DFT results

| Compound | Symmetry | Case | Method | Remark | Result |
|---|---|---|---|---|---|
| α-quartz silicon dioxide | - | Cu substituting for Si, charge +1, spin 2, about C2 symmetry, nucleus: O with 1 Si at 1.65 Å and 1 Cu at 1.74 Å, 1.74 Å from the atom with the most spin, mean of 2 alike | r2SCAN on HSE06 geometries | a lower, rearranged state exists; in a test radical the isotropic part was over 25% off the all-electron value | ¹⁷O A_iso -17.1 MHz; ¹⁷O axial hyperfine parameter b with A∥ = a + 2b -10.7 MHz |
| amorphous InGaZnO4 of low density (5.24 g/cm³) | - | Zn atom (bonded to 4 O at 1.90 to 2.10 Å), defect-free, quenched sample 6 | r²SCAN | such values missed their lab check; a learned potential made the glass | C_Q (e²qQ/h) of ⁶⁷Zn 22.9 MHz; η_Q 0.80 |
| bare Ru(0001) surface | - | ordered monolayer of the carboxylic acid C13H10O2 (R-COOH → RCOO* + ½ H2, R = biphenyl-4-yl), areal density 3.97 nm⁻², 2-molecule supercell | rev-vdW-DF2 | this kind of calculation missed its lab check; such tilts were far too large | mean θ_tilt (tail axis to surface normal) 10.5 deg |
| otherwise H-covered Si(001)-2×1 with rebonded SB steps | - | reaction Ga(CH3)3(g) → Ga(CH3)2* + CH3* (dissociative adsorption) at two neighbouring rebonded atoms at a step's foot (bare Si and bare Si), 4.73 nm² cell | rev-vdW-DF2//r2SCAN+rVV10 | not checked against measurements | reaction energy relative to the separated reactants -2.98 eV |
| monoclinic HfO2 | P21/c | Cu on Hf's site, charge +1, spin 1, about C1 symmetry | PBEsol on HSE06 geometries | a lower, rearranged state exists; the ground state is unsure | summed spin population Σρ(Cu) 0.05 electrons; summed spin population Σρ(Hf) -0.06 electrons; summed spin population Σρ(O) 2.01 electrons |